First-principles data

Ba₃Fe₃Si₂TaO₁₄ (P321), spins 120° order
functional: LC-ωPBE
calculated minimum direct band gap: 9.712 eV
maximum site-projected spin moment: 4.154 μB
total energy with respect to the ferromagnetically initialised state: -21.39 meV per Fe atom